Simulation summary

strontium hafnate in #62, V(Hf) defect, in the growth that favours it most
functional: r²SCAN with HSE06 band edges
remark: further charges may be stable
formation energy with Fermi level at valence band top (charge -2): 10.90 eV
formation energy with Fermi level at valence band top (charge -3): 11.98 eV
formation energy with Fermi level at valence band top (charge -4): 13.64 eV